DFT results

AgLuS2 (I41md) was studied in r2SCAN meta-GGA, where its V/N equals 21.0 Å³/atom. tetragonal GaPrSi (I4<sub>1</sub>md) was studied in r2SCAN meta-GGA (remark: 4f levels left out), where its calculated electronic band gap equals 0.00 eV.